Calculated properties

Ti2N2O (space group Cmc2_1) / PBEsol (remark: doubtful) / hole effective mass (harmonic mean over directions) 1.907 m_0
In2SeS (space group P-6m2) / PBEsol+D3(BJ) / hole effective mass (harmonic mean over directions) 0.146 m_0
TiAl2SrO6 (space group R32), pressurized to 7.5 GPa / PBEsol / hole effective mass (harmonic mean over directions) 1.439 m_0
NbBiCs4Cl12 (space group R-3m) / PBEsol / hole effective mass (harmonic mean over directions) 3.286 m_0
Y2GaInN4 (space group Pm) / LDA (remark: doubtful) / hole effective mass (harmonic mean over directions) 1.803 m_0
MnSbS3 (space group R-3), -2.4% biaxial strain parallel to (0001), zero out-of-plane strain / vdW-DF-C09 (remark: doubtful: the gap is so narrow that the bands may be inverted) / hole effective mass (harmonic mean over directions) 1.306 m_0
TiGeSi2O8 (space group Immm), (100) plane strained biaxially by -2% / r²SCAN / hole effective mass (harmonic mean over directions) 1.358 m_0 / elastic strain energy 11.59 meV atom⁻¹ / average in-plane stress (tensile positive) -10.36 GPa
GeSi2 (space group P3m1), +2% [0001] uniaxial strain / PBEsol / hole effective mass (harmonic mean over directions) 0.166 m_0 / elastic strain energy 4.228 meV atom⁻¹ / uniaxial stress (+ tensile, − compressive) 3.290 GPa
MoSe2, free-standing 2D crystal / PW91 / hole effective mass (harmonic mean over directions) 0.616 m_0
SnO2 (space group P3_221) / LDA+U (remark: doubtful) / hole effective mass (harmonic mean over directions) 7.620 m_0
Al2GaSb2As (space group Cm) / PBEsol / hole effective mass (harmonic mean over directions) 0.125 m_0
GaAlIn2O6 (space group R-3), pressurized to 15 GPa / PBEsol / hole effective mass (harmonic mean over directions) 1.425 m_0
Sn2AlInO6 (space group R3), (0001) plane strained biaxially by -0.5% / PBEsol / hole effective mass (harmonic mean over directions) 2.247 m_0 / elastic strain energy 0.610 meV atom⁻¹ / average in-plane stress (tensile positive) -1.361 GPa
Ga2SeS (space group P6_3mc), +1% [1-100] uniaxial strain / PBE+D3 / hole effective mass (harmonic mean over directions) 0.302 m_0 / elastic strain energy 0.713 meV atom⁻¹ / uniaxial stress (+ tensile, − compressive) 0.935 GPa
AlAuAsBr (space group R3m) / PBE / hole effective mass (harmonic mean over directions) 0.290 m_0
chalcopyrite MgSiP2 (space group I-42d), -1.6% uniaxial strain along [001] / PBE / hole effective mass (harmonic mean over directions) 0.342 m_0 / elastic strain energy 0.652 meV atom⁻¹ / uniaxial stress (+ tensile, − compressive) -0.571 GPa